First-principles data

delafossite YCuO2 (R-3m) (temperature: 300, grain: 20) was studied in r²SCAN, where its r2SCAN Boltzmann-transport lattice thermal conductivity κl along the best-conducting direction at 300 K equals 23.22 W/(m·K), its average lattice thermal conductivity κL at 300 K without isotope scattering (Boltzmann transport equation, r2SCAN) equals 20.12 W/(m·K), its 4-phonon to total scattering rate ratio for heat-carrying modes (phonon BTE, r2SCAN, 300 K) equals 17 % and its r2SCAN BTE mean free path Λ50 at 50% thermal conductivity accumulation at 300 K equals 130.4 nm.

Within r²SCAN, ZrCuTlSe3 (No. 63) (temperature: 300) is found to have a r2SCAN Boltzmann-transport lattice thermal conductivity κl along the best-conducting direction at 300 K of 1.50 W/(m·K), a r2SCAN BTE phonon thermal conductivity κph in the direction of poorest heat conduction at 300 K of 0.37 W/(m·K), a lattice thermal conductivity anisotropy ratio κ_max/κ_min at 300 K (BTE, r2SCAN) of 4.05, an average lattice thermal conductivity κL at 300 K without isotope scattering (Boltzmann transport equation, r2SCAN) of 1.05 W/(m·K), a mean relative phonon linewidth at 300 K (r2SCAN) of 5.5 % and a r2SCAN coherence fraction κC/(κP + κC) at 300 K of 19 %.

CdCl2 (Pnnm) (temperature: 300) was studied in r2SCAN+rVV10, where its r2SCAN Boltzmann-transport lattice thermal conductivity κl along the best-conducting direction at 300 K equals 1.74 W/(m·K), its r2SCAN BTE phonon thermal conductivity κph in the direction of poorest heat conduction at 300 K equals 1.56 W/(m·K), its lattice thermal conductivity anisotropy ratio κ_max/κ_min at 300 K (BTE, r2SCAN) equals 1.11, its average lattice thermal conductivity κL at 300 K without isotope scattering (Boltzmann transport equation, r2SCAN) equals 1.68 W/(m·K), its mean phonon Γ/ω (r2SCAN+vdW, 300 K) equals 5.5 % and its coherence fraction κC/(κP + κC) at 300 K in vdW-corrected r2SCAN equals 11 %.

double perovskite TaGaCa2O6 (temperature: 300, grain: 20) was studied in r²SCAN, where its r2SCAN Boltzmann-transport lattice thermal conductivity κl along the best-conducting direction at 300 K equals 5.94 W/(m·K), its average lattice thermal conductivity κL at 300 K without isotope scattering (Boltzmann transport equation, r2SCAN) equals 5.62 W/(m·K), its 4-phonon to total scattering rate ratio for heat-carrying modes (phonon BTE, r2SCAN, 300 K) equals 6 % and its r2SCAN BTE mean free path Λ50 at 50% thermal conductivity accumulation at 300 K equals 32.7 nm.

α-AlNaH4 (temperature: 300) was studied in r²SCAN, where its r2SCAN Boltzmann-transport lattice thermal conductivity κl along the best-conducting direction at 300 K equals 3.06 W/(m·K), its average lattice thermal conductivity κL at 300 K without isotope scattering (Boltzmann transport equation, r2SCAN) equals 2.85 W/(m·K), its 4-phonon to total scattering rate ratio for heat-carrying modes (phonon BTE, r2SCAN, 300 K) equals 21 %, its r2SCAN BTE mean free path Λ50 at 50% thermal conductivity accumulation at 300 K equals 6.1 nm, its κL along a at 300 K (BTE, r2SCAN) equals 3.06 W/(m·K) and its r2SCAN lattice thermal conductivity κL in the b direction at 300 K from the phonon Boltzmann equation equals 3.06 W/(m·K).

Within r²SCAN, UCa3O6 (No. 14) (temperature: 300) is found to have a r2SCAN Boltzmann-transport lattice thermal conductivity κl along the best-conducting direction at 300 K of 1.76 W/(m·K), an average lattice thermal conductivity κL at 300 K without isotope scattering (Boltzmann transport equation, r2SCAN) of 1.61 W/(m·K), a 4-phonon to total scattering rate ratio for heat-carrying modes (phonon BTE, r2SCAN, 300 K) of 28 % and a r2SCAN BTE mean free path Λ50 at 50% thermal conductivity accumulation at 300 K of 1.8 nm.

Li2Si2O5 (No. 60) (temperature: 300) was studied in r²SCAN, where its r2SCAN Boltzmann-transport lattice thermal conductivity κl along the best-conducting direction at 300 K equals 10.26 W/(m·K), its average lattice thermal conductivity κL at 300 K without isotope scattering (Boltzmann transport equation, r2SCAN) equals 8.52 W/(m·K), its 4-phonon to total scattering rate ratio for heat-carrying modes (phonon BTE, r2SCAN, 300 K) equals 14 % and its r2SCAN BTE mean free path Λ50 at 50% thermal conductivity accumulation at 300 K equals 65.4 nm.

orthorhombic antiperovskite Ba3SiO (temperature: 300) was studied in r2SCAN+rVV10, where its r2SCAN Boltzmann-transport lattice thermal conductivity κl along the best-conducting direction at 300 K equals 1.53 W/(m·K), its average lattice thermal conductivity κL at 300 K without isotope scattering (Boltzmann transport equation, r2SCAN) equals 1.48 W/(m·K), its mean phonon Γ/ω (r2SCAN+vdW, 300 K) equals 4.9 %, its coherence fraction κC/(κP + κC) at 300 K in vdW-corrected r2SCAN equals 17 %, its 4-phonon to total scattering rate ratio for heat-carrying modes (phonon BTE, r2SCAN, 300 K) equals 13 % and its r2SCAN BTE mean free path Λ50 at 50% thermal conductivity accumulation at 300 K equals 7.7 nm.

Bi2Ca2Sr (No. 164) (temperature: 300) was studied in r²SCAN, where its r2SCAN Boltzmann-transport lattice thermal conductivity κl along the best-conducting direction at 300 K equals 2.36 W/(m·K), its r2SCAN BTE phonon thermal conductivity κph in the direction of poorest heat conduction at 300 K equals 2.24 W/(m·K), its lattice thermal conductivity anisotropy ratio κ_max/κ_min at 300 K (BTE, r2SCAN) equals 1.05, its average lattice thermal conductivity κL at 300 K without isotope scattering (Boltzmann transport equation, r2SCAN) equals 2.29 W/(m·K), its r2SCAN BTE mode-averaged phonon linewidth normalized by frequency at 300 K equals 1.8 % and its r2SCAN BTE mean free path Λ50 at 50% thermal conductivity accumulation at 300 K equals 38.7 nm.

Within r2SCAN+U, GaCoAc2O6 (No. 225) (temperature: 300) is found to have a r2SCAN Boltzmann-transport lattice thermal conductivity κl along the best-conducting direction at 300 K of 4.37 W/(m·K), a r2SCAN BTE phonon thermal conductivity κph in the direction of poorest heat conduction at 300 K of 4.37 W/(m·K), a lattice thermal conductivity anisotropy ratio κ_max/κ_min at 300 K (BTE, r2SCAN) of 1.00, an average lattice thermal conductivity κL at 300 K without isotope scattering (Boltzmann transport equation, r2SCAN) of 4.37 W/(m·K), a mean relative phonon linewidth at 300 K (r2SCAN) of 3.5 % and a r2SCAN BTE mean free path Λ50 at 50% thermal conductivity accumulation at 300 K of 3.4 nm.

Be2CaAs2 (No. 164) (temperature: 300, grain: 50) was studied in r2SCAN+rVV10, where its r2SCAN Boltzmann-transport lattice thermal conductivity κl along the best-conducting direction at 300 K equals 34.21 W/(m·K), its average lattice thermal conductivity κL at 300 K without isotope scattering (Boltzmann transport equation, r2SCAN) equals 29.03 W/(m·K), its 4-phonon to total scattering rate ratio for heat-carrying modes (phonon BTE, r2SCAN, 300 K) equals 12 %, its r2SCAN BTE mean free path Λ50 at 50% thermal conductivity accumulation at 300 K equals 57.5 nm and its lattice thermal conductivity relative to bulk for a grain size of 50 nm at 300 K (dispersion-corrected r2SCAN) equals 46 %.

BiTaO4 (Pnna) (temperature: 300) was studied in r²SCAN, where its r2SCAN Boltzmann-transport lattice thermal conductivity κl along the best-conducting direction at 300 K equals 3.95 W/(m·K), its average lattice thermal conductivity κL at 300 K without isotope scattering (Boltzmann transport equation, r2SCAN) equals 3.30 W/(m·K), its 4-phonon to total scattering rate ratio for heat-carrying modes (phonon BTE, r2SCAN, 300 K) equals 11 % and its r2SCAN BTE mean free path Λ50 at 50% thermal conductivity accumulation at 300 K equals 7.6 nm.